compound & case & method & remark & result \\
\hline
amorphous HfO$_2$ with 6.7×10¹⁴ OH/cm² & reaction C6H6O3P* + H* → C6H6 + HO3P* at a full inhibitor layer of phenylphosphonic acid (bound by PhPO3H2 + OH* → PC6H5O3* + H* + H2O; 3.3 per nm²), simulation cell cross-section 1.19 nm² & HSE06-D3(BJ)//r2SCAN+rVV10 & r2SCAN+rVV10 missed its lab check on layers' densities and losses; one patch of a glass that a learned potential made; other bonds change too & reaction energy (to the adsorbed products) 2.37 eV; reaction energy (to the separated products) 3.06 eV; desorption energy of the gaseous product 0.69 eV \\
Mo(110) with a (2×1) overlayer of 0.5 ML O in threefold hollow sites & reaction MoO2Cl2 → MoO2Cl* + Cl*, simulation cell cross-section 1.12 nm² & optB88-vdW//r2SCAN+rVV10 & r2SCAN+rVV10 missed its lab check on barriers; a bond of the adsorbed molecule is much longer than in the gas; a lower path may exist; its electronic state is in doubt; other bonds change too; the path was followed in a higher electronic state & activation barrier (from the adsorbed state) 0.37 eV \\
clean copper (111) surface & RuO4 adsorbed on a full inhibitor layer of thiophene (bound by thiophene → C4H3S* + ½ H2; 4.7 per nm²), less one molecule per cell,, simulation cell cross-section 1.48 nm² & transition-state theory on r2SCAN+rVV10 & not checked against measurements; with estimated vibrations & Arrhenius activation energy of molecular desorption (250 °C) 3.68 eV; log10 of the prefactor of molecular desorption in s⁻¹ (250 °C) 17.0; log10 of the rate constant of molecular desorption in s⁻¹ (150 °C) -26.9; log10 of the rate constant of molecular desorption in s⁻¹ (250 °C) -18.5; log10 of the rate constant of molecular desorption in s⁻¹ (350 °C) -12.8 \\
Si$_{0.5}$Ge$_{0.5}$(100) whose mixed Si-Ge dimers bear OH on Si and H on Ge, on alternating sides of the row & full inhibitor layer of aniline (bound by aniline → C6H6N* + H*, opening a bond of the surface), 3.3 molecules per nm² in a 1.22 nm² surface cell & r2SCAN+rVV10 & this layer may not form & mean length of the N-Si bonds to the surface 1.76 Å; mean Bader charge of a molecule's largest adsorbed fragment -0.79 e; change in the cell's dipole moment from the uninhibited surface (positive if its positive end points outward) 0.16 e Å \\
clean tungsten (110) surface & reaction Hf(NMe2)4 → Hf(NMe2)3* + NMe2* (Hf(NMe2)4 = tetrakis(dimethylamido)hafnium) at a full inhibitor layer of 1-hexene (bound by BuCHCH2 → C6H11* + ½ H2; 3.4 per nm²), less one molecule per cell,, simulation cell cross-section 1.48 nm² & r2SCAN+rVV10 & - & reacting Hf-N distance at the transition state 3.19 Å; reacting N-W distance at the transition state 2.12 Å \\
m-ZrO$_2$($\bar{1}$11) hydroxylated with 4.5 bridging OH nm⁻² & tetrakis(dimethylamido)hafnium adsorbed on a full inhibitor layer of acetic acid (bound by AcOH + OH* → C2H3O2* + H2O; 4.5 per nm²), simulation cell cross-section 1.33 nm² & r2SCAN+rVV10 & - & shortest distance from the molecule's Hf to an inhibitor's O 2.38 Å; height of the precursor's Hf above the undisturbed layer's top heavy atom 1.1 Å; net Bader charge of the adsorbed molecule 0.01 e \\
α-cristobalite SiO2(101) with 4.9 NH2 per nm² & reaction N-H* + Ru(tmm)(CO)3 → N-Ru(CO)3(tmm·H)* (Ru(tmm)(CO)3 = tricarbonyl(trimethylenemethane)ruthenium), 1.63 nm² cell & r2SCAN+rVV10 & not checked against measurements; the slab has a lower form; the surface is metastable, as it has a lower form & reaction energy (from the separated reactants to the adsorbed products) -0.25 eV \\
clean TiN(100) & MoO2Cl2 adsorbed on a full inhibitor layer of 1-octanethiol (bound by OctSH → C8H17S* + ½ H2; 5.6 per nm²), simulation cell cross-section 1.78 nm² & r2SCAN+rVV10 & its electronic state is in doubt & shortest distance from the molecule's Mo to an inhibitor's H 2.96 Å; height of the precursor's Mo above the undisturbed layer's top heavy atom 3.1 Å; net Bader charge of the adsorbed molecule -0.16 e \\
product state of O-H* + Mo(cht)(CO)₃ → O-Mo(CO)₃(cht·H)* on amorphous TiO₂ with 4.1 OH per nm² & reaction Mo(CO)3(cht·H)* + H2 → Mo(CO)2(cht·H)(H2)* + CO, simulation cell cross-section 1.46 nm² & HSE06-D3(BJ)//r2SCAN+rVV10 & not checked against measurements; a lower path may exist; one patch of a glass that a learned potential made; the ligand could probably leave far faster unaided & activation barrier (from the adsorbed state) 0.89 eV; transition-state energy (relative to the separated reactants) 0.76 eV \\
clean ruthenium (0001) surface & H2 adsorbed on a full inhibitor layer of isopropanol (bound by iPrOH → C3H7O* + ½ H2; 3.8 per nm²), simulation cell cross-section 1.57 nm² & transition-state theory on r2SCAN+rVV10 & this method missed its lab check on layers' densities and losses; the adsorbed molecule has a nearly broken bond & Arrhenius activation energy of molecular desorption (250 °C) 0.40 eV; log10 of the prefactor of molecular desorption in s⁻¹ (250 °C) 14.8; log10 of the rate constant of molecular desorption in s⁻¹ (150 °C) 10.0; log10 of the rate constant of molecular desorption in s⁻¹ (250 °C) 10.9; log10 of the rate constant of molecular desorption in s⁻¹ (350 °C) 11.5; log10 of the rate constant of molecular desorption in s⁻¹ (450 °C) 11.9 \\
bare TaN(100), cubic phase, distorted & reaction Ru(chd)(CO)3 → Ru(chd)(CO)2* + CO* (Ru(chd)(CO)3 = tricarbonyl(1,3-cyclohexadiene)ruthenium), simulation cell cross-section 1.54 nm² & r2SCAN+rVV10 & not checked against measurements; a structure isn't fully relaxed; the ideal slab's distortion is peculiar to this cell & reaction energy (from the separated reactants to the adsorbed products, with the surface annealed) -2.84 eV \\
clean C54-TiSi$_2$(001) & reaction Ru(EtCp)(dmpd) → Ru(EtCp)* + dmpd* (Ru(EtCp)(dmpd) = (2,4-dimethylpentadienyl)(ethylcyclopentadienyl)ruthenium), at a gas pressure of 10 Pa, in a 1.57 nm² simulation cell & transition-state theory on optB88-vdW//r2SCAN+rVV10 & r2SCAN+rVV10 missed its lab check on sticking probabilities; a higher saddle may lie on the way; its electronic state is in doubt; the adsorbed molecule has a nearly broken bond; the saddle may be that of another motion; the slab has a lower form & Arrhenius activation energy of the reaction from the adsorbed state (250 °C) 0.53 eV; log10 of the rate constant of the reaction from the adsorbed state in s⁻¹ (250 °C) 9.5 \\
Si(100)-(2×1) surface with one NH$_2$ and one H per dimer and all NH$_2$ groups aligned on one side of the row & MoCl5 adsorbed on a full inhibitor layer of butanethiol (bound by BuSH + NH2* → C4H9S* + NH3; 3.4 per nm²), at a gas pressure of 10 Pa, in a 1.18 nm² simulation cell & transition-state theory on r2SCAN+rVV10 & not checked against measurements; with estimated vibrations & log10 of the equilibrium fractional coverage by the intact molecule, ignoring reactions (400 °C) -8.6 \\
bare Pt(111) & (ethylcyclopentadienyl)(pyrrolyl)ruthenium adsorbed, 1.07 nm² cell & r2SCAN+rVV10 & a lower, reacted state exists; its electronic state is in doubt & molecular adsorption energy (negative if bound) -2.33 eV \\
a-WO$_3$ with 4.1 OH/nm² (W native oxide model) & H2 adsorbed on a full inhibitor layer of trimethoxy(propyl)silane (bound by Si(nPr)(OMe)3 + H* → SiC5H13O2* + CH4O; 2.0 per nm²), simulation cell cross-section 1.46 nm² & rev-vdW-DF2//r2SCAN+rVV10 & r2SCAN+rVV10 missed its lab check on layers' densities and losses; one patch of a glass that a learned potential made & molecular adsorption energy (negative if bound) -0.06 eV \\